[r2SCAN+rVV10] Ag8 In7 Ir1 Se8 Te8(24-1) slab (C2, No. 5): surface energy = 0.45 J/m2
[r2SCAN] W15MnB16 (C2), (021) surface: surface energy = 3.33 J/m2
[r2SCAN] Al9 Ni2 Sr1(10-11) slab (P6/mmm, No. 191), spin polarisation off: surface energy = 1.15 J/m2
[r2SCAN] Ca8Zn7BeO16 (Cm), (10-1) surface: surface energy = 0.99 J/m2
[r2SCAN] Mo8 Na8 O32 Pa1 Tb1(301) slab (I-4, No. 82) (remark: perhaps lowered by a distortion): surface energy = 0.49 J/m2
[r2SCAN] Ga2 Ge1 S1(110) slab (I-42d, No. 122): surface energy = 0.65 J/m2
[r2SCAN] Cu4 La1 Si2(151) slab (Cmmm, No. 65): surface energy = 1.37 J/m2
[r2SCAN] Cu1 Ho1 In1(20-21) slab (P-62m, No. 189): surface energy = 1.31 J/m2